DFT results

1. Y3RhGa5 (P-62m): r2SCAN volume-normalized absorption cross section of a small nanosphere in water (400–700 nm) 12 μm²/μm³, volume-normalized absorption cross section of a small nanosphere in water (700–1350 nm) 5.1 μm²/μm³
2. CaPd15Bi4 intermetallic (No. 123): r2SCAN volume-normalized absorption cross section of a small nanosphere in water (400–700 nm) 13 μm²/μm³, volume-normalized absorption cross section of a small nanosphere in water (700–1350 nm) 4.0 μm²/μm³
3. ε-diiron carbide (No. 162): r2SCAN volume-normalized absorption cross section of a small nanosphere in water (400–700 nm) 14 μm²/μm³, volume-normalized absorption cross section of a small nanosphere in water (700–1350 nm) 5.4 μm²/μm³
4. radium silver fluoride (RaAgF6) (No. 166): r2SCAN volume-normalized absorption cross section of a small nanosphere in water (400–700 nm) 6.7 μm²/μm³, volume-normalized absorption cross section of a small nanosphere in water (700–1350 nm) 0.52 μm²/μm³